Computed values

compound & system & theory & max. F restoring force [eV/Å] & fluorine height increase Δh at peak force [angstrom] & off-normal flight angle at the point of F escape [°] & kinetic energy of F parallel to the surface at the moment of escape [eV] & E$_k$(slab) when the F gets clear of the surface [eV] & maximum atomic displacement in the slab as the F atom clears the surface [angstrom] \\
\hline
clean Si(100)-p(2×2) buckled-dimer surface after addition of 0.8 HF per nm² & recoil ejection of F from the surface, one trajectory with 6.822 eV imparted along the outward normal to the topmost atom, F, held to the surface by 1 F-Si bond, 1.18 nm² surface cell at 0 K & r2SCAN molecular dynamics & 3.91 & 0.45 & 16 & 0.08 & 0.31 & 0.52 \\